Relaxed structures from a DFT study of these cases:
- P on Ge's site with added H near the interface of pseudomorphic Si0.5Ge0.5 on Si(001)
- P on Ge's site near the interface of pseudomorphic Si0.5Ge0.5 on Si(001)

They can include metastable forms and reference structures, such as a clean host or a free molecule. Learned potentials proposed many of the starting structures, and made any amorphous part.

A periodic cell (Ge59HPSi180, charge +2), relaxed in r2SCAN:
241
Lattice="12.174 0 0 0 12.174 0 0 0 33.1968" pbc="T T T"
Ge 7.902 0.593 0.697
Si 11.581 1.816 0.681
Si 3.035 3.019 0.737
Si 6.665 4.263 0.677
Ge 10.337 5.471 0.672
Ge 1.824 6.67 0.72
Si 5.456 7.963 0.693
Ge 9.107 9.161 0.706
Ge 0.619 10.31 0.704
Si 4.259 11.57 0.732
Ge 0.014 0.018 2.114
Si 3.639 1.203 2.117
Ge 7.239 2.449 2.111
Ge 10.985 3.627 2.101
Si 2.401 4.815 2.112
Ge 6.062 6.106 2.055
Ge 9.775 7.317 2.131
Si 1.217 8.496 2.126
Si 4.882 9.76 2.099
Si 8.467 10.959 2.13
Si 1.849 0.607 3.517
Si 5.432 1.788 3.515
Ge 9.115 3.04 3.518
Si 0.614 4.255 3.517
Ge 4.216 5.474 3.495
Ge 7.888 6.727 3.521
Si 11.624 7.879 3.517
Ge 3.044 9.149 3.506
Si 6.668 10.36 3.512
Ge 10.307 11.553 3.504
Ge 1.209 2.424 4.937
Ge 4.846 3.617 4.933
Si 0.009 6.062 4.882
Si 3.631 7.304 4.893
Si 7.273 8.557 4.891
Ge 10.98 9.7 4.902
Si 2.45 10.995 4.908
Si 6.059 12.169 4.899
Ge 9.709 1.208 4.981
Ge 8.48 4.871 4.956
Si 7.834 0.61 6.314
Si 6.667 4.22 6.338
Ge 10.377 5.477 6.335
Ge 1.828 6.66 6.3
Ge 5.456 7.904 6.275
Ge 9.111 9.082 6.312
Ge 0.628 10.409 6.335
Si 4.245 11.595 6.279
Si 11.56 1.807 6.361
Si 3.022 3.053 6.352
Ge 3.631 1.22 7.742
Si 7.234 2.408 7.693
Si 10.973 3.622 7.703
Si 2.454 4.852 7.727
Ge 6.059 6.051 7.734
Si 9.709 7.274 7.749
Ge 1.186 8.51 7.736
Ge 4.836 9.772 7.69
Ge 8.527 10.978 7.703
Si 12.167 0.036 7.776
Ge 9.105 3.007 9.04
Si 5.466 1.858 9.132
Ge 0.615 4.237 9.123
Si 4.228 5.447 9.135
Si 7.896 6.703 9.095
Ge 6.686 10.356 9.134
Si 10.365 11.523 9.112
Si 1.794 0.623 9.164
Ge 11.508 7.889 9.188
Ge 3.017 9.155 9.166
Ge 9.669 1.153 10.495
Si 4.81 3.639 10.51
Ge 8.448 4.85 10.463
Si 10.904 9.748 10.549
Si 2.393 11.001 10.526
Ge 6.083 0.047 10.552
Si 1.248 2.448 10.565
Si 0.044 6.048 10.556
Ge 3.651 7.269 10.563
Ge 7.301 8.491 10.554
Ge 11.552 1.751 11.903
Ge 6.631 4.218 11.938
Ge 10.299 5.514 11.876
Si 9.12 9.16 11.945
Ge 0.571 10.395 11.92
Ge 4.205 11.595 11.94
Si 7.908 0.583 11.988
Si 3.048 3.039 11.952
Si 1.812 6.67 11.96
Si 5.478 7.887 11.956
P 10.635 3.55 13.155
Si 3.653 1.254 13.341
Si 7.289 2.398 13.331
Si 2.497 4.883 13.324
Ge 1.219 8.52 13.332
Ge 4.885 9.728 13.332
Si 8.554 10.958 13.349
Ge 6.061 6.084 13.394
Ge 9.687 7.329 13.386
Si 12.145 12.168 13.411
H 11.791 3.945 14.007
Ge 1.844 0.617 14.733
Si 9.047 3.041 14.741
Ge 5.474 1.824 14.779
Si 4.246 5.468 14.823
Si 7.894 6.675 14.795
Ge 11.555 7.964 14.79
Ge 3.067 9.09 14.788
Ge 6.729 10.378 14.763
Si 10.345 11.542 14.753
Si 1.005 4.398 15.023
Ge 9.754 1.219 16.138
Si 8.544 4.88 16.142
Si 6.092 0.002 16.192
Ge 1.271 2.421 16.249
Si 4.887 3.668 16.181
Ge 0.019 6.138 16.245
Si 3.665 7.273 16.202
Ge 7.317 8.506 16.195
Si 10.946 9.785 16.195
Ge 2.447 10.954 16.204
Si 6.723 4.262 17.53
Si 7.9 0.618 17.552
Si 11.556 1.845 17.589
Si 3.133 3.062 17.618
Si 10.329 5.454 17.573
Si 1.891 6.723 17.626
Si 5.468 7.903 17.575
Si 9.158 9.145 17.572
Si 0.587 10.36 17.572
Si 4.297 11.573 17.577
Si -0.001 0.01 18.933
Si 7.312 2.443 18.915
Si 10.953 3.656 18.949
Si 6.106 6.08 18.915
Si 9.75 7.307 18.92
Si 1.22 8.549 18.947
Si 4.876 9.738 18.93
Si 8.529 10.97 18.919
Si 3.685 1.21 18.952
Si 2.459 4.873 18.959
Si 1.833 0.617 20.288
Si 5.503 1.835 20.302
Si 9.125 3.044 20.297
Si 0.616 4.264 20.297
Si 4.292 5.48 20.303
Si 7.924 6.7 20.282
Si 11.572 7.907 20.292
Si 3.054 9.146 20.298
Si 6.706 10.352 20.283
Si 10.347 11.575 20.291
Si 8.526 4.876 21.65
Si 3.664 7.312 21.649
Si 7.313 8.526 21.644
Si 10.957 9.741 21.643
Si 6.1 0 21.652
Si 9.739 1.22 21.657
Si 1.222 2.437 21.653
Si 4.884 3.654 21.663
Si 0.009 6.089 21.656
Si 2.437 10.968 21.655
Si 7.918 0.608 23.017
Si 11.568 1.829 23.011
Si 3.048 3.048 23.011
Si 6.706 4.267 23.018
Si 10.353 5.48 23.01
Si 1.837 6.699 23.008
Si 5.489 7.921 23.008
Si 9.136 9.132 23.008
Si 0.608 10.351 23.006
Si 4.267 11.573 23.008
Si 12.172 0.001 24.369
Si 3.654 1.222 24.369
Si 7.31 2.436 24.373
Si 10.959 3.655 24.371
Si 2.439 4.873 24.369
Si 6.091 6.093 24.371
Si 9.743 7.306 24.369
Si 1.219 8.525 24.365
Si 4.873 9.745 24.365
Si 8.525 10.954 24.372
Si 1.826 0.613 25.724
Si 5.481 1.828 25.727
Si 9.135 3.043 25.732
Si 0.611 4.267 25.728
Si 4.264 5.48 25.728
Si 7.918 6.697 25.73
Si 11.568 7.916 25.728
Si 3.045 9.134 25.722
Si 6.696 10.348 25.728
Si 10.348 11.566 25.731
Si 6.085 0 27.084
Si 9.739 1.217 27.093
Si 1.218 2.44 27.085
Si 4.871 3.653 27.087
Si 8.522 4.868 27.09
Si 12.173 6.091 27.09
Si 3.648 7.307 27.082
Si 7.303 8.521 27.087
Si 10.955 9.74 27.09
Si 2.434 10.96 27.08
Si 7.907 0.609 28.446
Si 11.569 1.828 28.446
Si 3.044 3.047 28.444
Si 6.695 4.256 28.449
Si 10.347 5.478 28.448
Si 1.825 6.701 28.447
Si 5.474 7.907 28.439
Si 9.125 9.133 28.448
Si 0.611 10.353 28.44
Si 4.258 11.566 28.441
Si 0.009 0.003 29.805
Si 3.647 1.218 29.802
Si 7.295 2.428 29.812
Si 10.957 3.65 29.808
Si 2.436 4.874 29.804
Si 6.075 6.081 29.803
Si 9.727 7.303 29.805
Si 1.215 8.531 29.803
Si 4.864 9.735 29.792
Si 8.515 10.96 29.808
Si 1.833 0.605 31.174
Si 5.462 1.826 31.171
Si 9.127 3.036 31.163
Si 0.616 4.254 31.161
Si 4.255 5.478 31.175
Si 7.895 6.694 31.163
Si 11.556 7.918 31.151
Si 3.045 9.132 31.161
Si 6.68 10.348 31.157
Si 10.351 11.572 31.153
Si 9.76 1.219 32.523
Si 1.229 2.433 32.536
Si 4.839 3.645 32.542
Si 8.479 4.853 32.509
Si 0 6.09 32.49
Si 3.661 7.316 32.525
Si 7.271 8.521 32.516
Si 10.948 9.745 32.503
Si 2.466 10.956 32.532
Si 6.049 12.163 32.52

A periodic cell (Ge59HPSi180, charge +2), relaxed in r2SCAN:
241
Lattice="12.174 0 0 0 12.174 0 0 0 33.1968" pbc="T T T"
Ge 7.912 0.598 0.694
Si 11.592 1.821 0.681
Si 3.046 3.025 0.738
Si 6.676 4.271 0.678
Ge 10.346 5.476 0.672
Ge 1.835 6.676 0.721
Si 5.466 7.97 0.694
Ge 9.118 9.166 0.704
Ge 0.63 10.313 0.705
Si 4.271 11.578 0.73
Ge 0.03 0.024 2.112
Si 3.656 1.21 2.117
Ge 7.255 2.456 2.107
Ge 10.999 3.634 2.099
Si 2.417 4.823 2.113
Ge 6.081 6.117 2.056
Ge 9.788 7.323 2.129
Si 1.232 8.501 2.127
Si 4.899 9.771 2.098
Si 8.484 10.965 2.126
Si 1.865 0.613 3.515
Si 5.452 1.796 3.514
Ge 9.13 3.048 3.515
Si 0.628 4.264 3.516
Ge 4.234 5.484 3.495
Ge 7.904 6.74 3.527
Si 11.636 7.885 3.515
Ge 3.063 9.159 3.505
Si 6.689 10.366 3.51
Ge 10.323 11.56 3.503
Si 6.089 0.003 4.895
Ge 1.23 2.433 4.931
Ge 4.872 3.627 4.93
Si 0.027 6.071 4.882
Si 3.664 7.319 4.891
Si 7.294 8.572 4.9
Ge 10.994 9.706 4.901
Si 2.467 11.004 4.907
Ge 9.726 1.216 4.977
Ge 8.499 4.878 4.955
Si 7.86 0.62 6.319
Si 3.045 3.065 6.343
Si 6.69 4.23 6.344
Ge 10.394 5.488 6.336
Ge 1.852 6.688 6.285
Ge 5.484 7.911 6.29
Ge 9.132 9.099 6.325
Ge 0.642 10.41 6.334
Si 4.276 11.593 6.265
Si 11.58 1.818 6.353
Ge 3.686 1.228 7.716
Si 7.264 2.419 7.698
Si 10.998 3.628 7.698
Si 2.504 4.886 7.699
Ge 1.204 8.519 7.744
Ge 4.855 9.781 7.696
Ge 8.553 11 7.724
Si 0.003 0.044 7.765
Ge 6.102 6.059 7.751
Si 9.725 7.283 7.755
Si 1.845 0.577 9.113
Si 5.498 1.865 9.138
Ge 9.128 3.047 9.051
Ge 0.648 4.304 9.082
Si 4.261 5.463 9.139
Si 7.937 6.704 9.129
Ge 6.704 10.365 9.144
Si 10.399 11.539 9.142
Ge 11.521 7.893 9.191
Ge 3.036 9.158 9.174
Si 1.548 2.525 10.356
Ge 9.639 1.179 10.505
Si 4.878 3.662 10.51
Ge 8.515 4.864 10.523
Si 2.41 10.998 10.544
Ge 6.086 0.05 10.563
Si 0.061 6.066 10.578
Ge 3.668 7.275 10.573
Ge 7.308 8.498 10.564
Si 10.908 9.745 10.56
H 0.347 2.331 11.389
Ge 0.574 10.384 11.922
Si 7.894 0.588 12.021
Si 3.131 3.076 11.972
Ge 6.677 4.233 11.962
Ge 10.372 5.485 11.959
Si 1.831 6.669 11.966
Si 5.488 7.887 11.967
Si 9.121 9.161 11.956
Ge 4.215 11.596 11.957
Ge 11.247 1.71 12.239
Si 2.397 4.857 13.344
Ge 1.21 8.509 13.347
Ge 4.884 9.722 13.345
Si 3.671 1.257 13.352
Si 7.342 2.426 13.366
Ge 6.028 6.077 13.412
Ge 9.681 7.331 13.396
Si 8.555 10.954 13.366
P 10.897 3.695 13.48
Si 0.001 12.095 13.489
Ge 1.863 0.632 14.77
Ge 5.496 1.84 14.791
Si 9.091 3.081 14.804
Si 0.593 4.256 14.75
Si 4.18 5.445 14.8
Si 7.874 6.666 14.799
Ge 11.536 7.957 14.808
Ge 3.06 9.082 14.796
Ge 6.724 10.375 14.778
Si 10.326 11.526 14.8
Si 6.081 0.003 16.2
Ge 9.733 1.219 16.171
Ge 1.192 2.461 16.202
Si 4.852 3.674 16.18
Si 8.503 4.888 16.186
Ge 12.153 6.068 16.186
Si 3.64 7.251 16.198
Ge 7.302 8.496 16.204
Si 10.93 9.767 16.225
Ge 2.445 10.944 16.215
Si 6.677 4.264 17.545
Si 7.879 0.612 17.569
Si 11.545 1.828 17.601
Si 3.063 3.066 17.571
Si 10.31 5.46 17.578
Si 1.835 6.682 17.576
Si 5.442 7.89 17.571
Si 9.135 9.133 17.592
Si 0.578 10.353 17.582
Si 4.286 11.572 17.585
Si 12.162 0 18.945
Si 3.646 1.224 18.926
Si 7.286 2.445 18.921
Si 10.934 3.652 18.946
Si 2.435 4.869 18.945
Si 6.082 6.082 18.929
Si 9.737 7.3 18.937
Si 1.202 8.516 18.922
Si 4.861 9.729 18.929
Si 8.511 10.963 18.931
Si 1.822 0.613 20.29
Si 5.468 1.835 20.29
Si 9.108 3.043 20.297
Si 0.6 4.26 20.292
Si 4.262 5.476 20.299
Si 7.906 6.695 20.29
Si 11.562 7.905 20.295
Si 3.03 9.13 20.283
Si 6.687 10.343 20.288
Si 10.332 11.569 20.297
Si 6.077 0 21.643
Si 3.648 7.308 21.648
Si 10.948 9.737 21.648
Si 2.426 10.956 21.646
Si 9.724 1.219 21.656
Si 1.209 2.435 21.652
Si 4.864 3.653 21.659
Si 8.512 4.872 21.654
Si 12.172 6.084 21.656
Si 7.301 8.522 21.651
Si 7.9 0.606 23.01
Si 11.556 1.828 23.01
Si 3.035 3.045 23.011
Si 6.69 4.262 23.016
Si 10.342 5.477 23.011
Si 1.825 6.696 23.01
Si 5.473 7.915 23.008
Si 9.126 9.128 23.011
Si 0.6 10.35 23.006
Si 4.253 11.566 23.004
Si 12.166 0.001 24.368
Si 3.646 1.218 24.366
Si 7.3 2.434 24.371
Si 10.952 3.653 24.371
Si 2.431 4.871 24.371
Si 6.082 6.09 24.371
Si 9.736 7.304 24.371
Si 1.212 8.524 24.366
Si 4.865 9.741 24.365
Si 8.515 10.955 24.369
Si 1.82 0.613 25.724
Si 5.472 1.825 25.725
Si 9.127 3.041 25.73
Si 0.604 4.266 25.729
Si 4.257 5.478 25.729
Si 7.91 6.695 25.73
Si 11.562 7.916 25.729
Si 3.039 9.133 25.723
Si 6.69 10.346 25.727
Si 10.341 11.566 25.729
Si 6.083 0 27.084
Si 9.737 1.218 27.091
Si 1.216 2.441 27.085
Si 4.869 3.651 27.086
Si 8.519 4.867 27.089
Si 12.171 6.092 27.09
Si 3.646 7.306 27.082
Si 7.301 8.521 27.087
Si 10.952 9.742 27.089
Si 2.433 10.961 27.08
Si 7.907 0.609 28.445
Si 11.568 1.829 28.446
Si 3.043 3.048 28.445
Si 6.694 4.256 28.448
Si 10.345 5.478 28.448
Si 1.825 6.702 28.448
Si 5.473 7.908 28.439
Si 9.124 9.133 28.448
Si 0.61 10.355 28.44
Si 4.257 11.568 28.441
Si 0.013 0.006 29.804
Si 3.651 1.22 29.803
Si 7.3 2.43 29.811
Si 10.961 3.653 29.808
Si 2.44 4.876 29.805
Si 6.079 6.083 29.803
Si 9.73 7.305 29.804
Si 1.218 8.534 29.802
Si 4.868 9.736 29.791
Si 8.519 10.963 29.807
Si 1.838 0.608 31.175
Si 5.467 1.831 31.171
Si 9.132 3.039 31.162
Si 0.621 4.257 31.162
Si 4.26 5.481 31.176
Si 7.899 6.698 31.162
Si 11.562 7.921 31.15
Si 3.05 9.136 31.161
Si 6.684 10.351 31.155
Si 10.357 11.575 31.153
Si 9.77 1.223 32.522
Si 1.239 2.437 32.536
Si 4.848 3.65 32.543
Si 8.488 4.857 32.508
Si 0.009 6.094 32.491
Si 3.671 7.322 32.526
Si 7.28 8.526 32.515
Si 10.958 9.749 32.501
Si 2.475 10.961 32.532
Si 6.059 12.168 32.517

A periodic cell (Ge59HPSi180, charge +1, net moment 1 μB), relaxed in r2SCAN:
241
Lattice="12.174 0 0 0 12.174 0 0 0 33.1968" pbc="T T T"
Ge 7.908 0.592 0.7
Si 11.588 1.815 0.684
Si 3.042 3.018 0.742
Si 6.672 4.263 0.681
Ge 10.343 5.469 0.675
Ge 1.831 6.668 0.725
Si 5.462 7.961 0.698
Ge 9.113 9.159 0.71
Ge 0.626 10.307 0.708
Si 4.265 11.568 0.736
Ge 0.024 0.016 2.118
Si 3.649 1.202 2.122
Ge 7.248 2.449 2.115
Ge 10.995 3.626 2.106
Si 2.411 4.814 2.119
Ge 6.071 6.106 2.062
Ge 9.783 7.314 2.135
Si 1.225 8.493 2.133
Si 4.89 9.758 2.106
Si 8.476 10.957 2.135
Si 1.859 0.604 3.523
Si 5.445 1.786 3.521
Ge 9.127 3.036 3.523
Si 0.625 4.252 3.526
Ge 4.227 5.47 3.505
Ge 7.899 6.724 3.529
Si 11.633 7.874 3.523
Ge 3.055 9.142 3.515
Si 6.678 10.356 3.519
Ge 10.318 11.549 3.509
Ge 1.222 2.421 4.946
Ge 4.861 3.612 4.945
Si 0.022 6.059 4.893
Si 3.646 7.299 4.907
Si 7.287 8.555 4.903
Ge 10.99 9.695 4.911
Si 2.461 10.991 4.916
Si 6.075 12.168 4.906
Ge 9.726 1.204 4.989
Ge 8.496 4.867 4.964
Si 7.853 0.604 6.321
Si 6.687 4.212 6.348
Ge 10.393 5.469 6.347
Ge 1.843 6.653 6.313
Ge 5.476 7.894 6.291
Ge 9.124 9.08 6.327
Ge 0.639 10.4 6.344
Si 4.26 11.594 6.283
Si 11.575 1.803 6.372
Si 3.036 3.046 6.364
Si 7.264 2.401 7.704
Si 10.992 3.615 7.722
Si 2.47 4.844 7.744
Ge 4.856 9.773 7.695
Ge 8.548 10.979 7.725
Si 0.006 0.028 7.788
Ge 3.645 1.21 7.756
Ge 6.087 6.041 7.752
Si 9.723 7.267 7.764
Ge 1.199 8.503 7.752
Si 5.492 1.85 9.132
Ge 9.126 3.006 9.063
Ge 0.632 4.232 9.143
Si 4.25 5.442 9.144
Si 7.926 6.681 9.126
Ge 6.702 10.353 9.148
Si 10.384 11.53 9.14
Si 1.804 0.614 9.179
Ge 11.523 7.874 9.204
Ge 3.04 9.154 9.167
Ge 9.711 1.169 10.537
Si 4.849 3.628 10.512
Ge 8.514 4.847 10.516
Si 2.404 10.987 10.542
Ge 6.1 0.046 10.569
Si 1.264 2.431 10.585
Si 0.061 6.039 10.586
Ge 3.668 7.272 10.564
Ge 7.321 8.484 10.568
Si 10.919 9.738 10.561
Si 3.09 3.022 11.939
Ge 6.663 4.213 11.945
Ge 0.587 10.354 11.94
Si 7.929 0.587 12
Ge 11.58 1.769 11.966
Ge 10.373 5.443 11.966
Si 1.858 6.631 11.962
Si 5.494 7.875 11.96
Si 9.138 9.146 11.96
Ge 4.218 11.585 11.952
Si 2.514 4.828 13.315
Ge 4.891 9.713 13.34
Si 3.663 1.245 13.352
Si 7.341 2.41 13.353
P 10.895 3.573 13.355
Ge 6.061 6.071 13.404
Ge 9.715 7.314 13.401
Ge 1.215 8.466 13.355
Si 8.567 10.953 13.359
Si 12.173 12.142 13.413
H 0.032 5.762 13.59
Si 0.493 4.561 14.49
Ge 1.826 0.676 14.75
Si 9.126 3.049 14.739
Ge 5.494 1.838 14.774
Si 4.229 5.449 14.802
Si 7.902 6.668 14.789
Ge 11.547 7.964 14.846
Ge 3.058 9.097 14.79
Ge 6.734 10.376 14.768
Si 10.353 11.559 14.76
Ge 1.15 2.61 16.084
Si 8.546 4.869 16.144
Si 6.088 0.007 16.188
Ge 9.746 1.225 16.157
Si 4.871 3.671 16.182
Si 3.651 7.26 16.192
Ge 7.315 8.498 16.195
Si 10.938 9.808 16.205
Ge 2.434 10.981 16.197
Ge 12.172 6.099 16.271
Si 3.032 3.08 17.52
Si 6.713 4.263 17.519
Si 7.892 0.617 17.552
Si 11.581 1.864 17.551
Si 10.311 5.463 17.592
Si 1.866 6.702 17.607
Si 5.453 7.899 17.563
Si 9.15 9.15 17.576
Si 0.584 10.374 17.573
Si 4.285 11.585 17.567
Si 12.171 0.032 18.921
Si 3.641 1.247 18.896
Si 7.301 2.447 18.909
Si 10.941 3.647 18.94
Si 2.457 4.867 18.942
Si 6.101 6.081 18.909
Si 9.738 7.315 18.93
Si 1.214 8.541 18.925
Si 4.865 9.741 18.917
Si 8.515 10.971 18.922
Si 1.829 0.629 20.274
Si 5.468 1.848 20.266
Si 9.117 3.045 20.291
Si 0.609 4.268 20.28
Si 4.282 5.479 20.288
Si 7.91 6.709 20.284
Si 11.569 7.915 20.285
Si 3.041 9.149 20.283
Si 6.691 10.355 20.279
Si 10.344 11.585 20.278
Si 6.077 0.014 21.628
Si 1.216 2.445 21.643
Si 8.519 4.88 21.643
Si 0.004 6.091 21.645
Si 3.658 7.314 21.635
Si 7.3 8.532 21.645
Si 10.953 9.75 21.634
Si 2.432 10.974 21.64
Si 9.73 1.223 21.651
Si 4.876 3.658 21.652
Si 7.902 0.613 23.001
Si 11.562 1.834 23.002
Si 3.042 3.053 23.003
Si 6.699 4.269 23.01
Si 10.349 5.484 23.001
Si 1.832 6.704 22.999
Si 5.476 7.924 23.003
Si 9.13 9.139 23
Si 0.605 10.36 22.997
Si 4.259 11.579 22.999
Si 12.169 0.007 24.363
Si 3.65 1.227 24.362
Si 7.305 2.439 24.365
Si 10.956 3.659 24.364
Si 2.435 4.878 24.363
Si 6.085 6.096 24.365
Si 9.739 7.311 24.361
Si 1.216 8.531 24.356
Si 4.866 9.75 24.359
Si 8.515 10.961 24.361
Si 1.823 0.618 25.72
Si 5.477 1.832 25.722
Si 9.132 3.045 25.725
Si 0.608 4.271 25.723
Si 4.261 5.483 25.724
Si 7.914 6.7 25.723
Si 11.565 7.921 25.721
Si 3.04 9.139 25.718
Si 6.692 10.351 25.722
Si 10.342 11.571 25.722
Si 6.084 0.003 27.081
Si 9.738 1.22 27.088
Si 1.217 2.444 27.082
Si 4.87 3.655 27.084
Si 8.52 4.87 27.084
Si 12.171 6.095 27.085
Si 3.646 7.31 27.078
Si 7.301 8.524 27.083
Si 10.952 9.745 27.084
Si 2.432 10.964 27.077
Si 7.907 0.61 28.444
Si 11.569 1.83 28.444
Si 3.044 3.049 28.443
Si 6.696 4.258 28.447
Si 10.346 5.48 28.445
Si 1.825 6.704 28.445
Si 5.473 7.909 28.438
Si 9.125 9.135 28.445
Si 0.609 10.356 28.438
Si 4.258 11.568 28.439
Si 0.01 0.006 29.804
Si 3.649 1.219 29.802
Si 7.297 2.429 29.811
Si 10.958 3.653 29.807
Si 2.438 4.876 29.803
Si 6.077 6.083 29.802
Si 9.728 7.304 29.803
Si 1.215 8.534 29.802
Si 4.866 9.736 29.792
Si 8.516 10.962 29.807
Si 1.836 0.605 31.176
Si 5.465 1.827 31.173
Si 9.13 3.037 31.163
Si 0.619 4.254 31.162
Si 4.258 5.478 31.177
Si 7.897 6.695 31.163
Si 11.559 7.919 31.152
Si 3.047 9.133 31.162
Si 6.682 10.348 31.158
Si 10.354 11.573 31.154
Si 9.765 1.22 32.525
Si 1.235 2.433 32.538
Si 4.844 3.645 32.545
Si 8.484 4.854 32.51
Si 0.004 6.09 32.493
Si 3.666 7.317 32.528
Si 7.275 8.521 32.519
Si 10.953 9.745 32.505
Si 2.471 10.956 32.535
Si 6.054 12.163 32.522
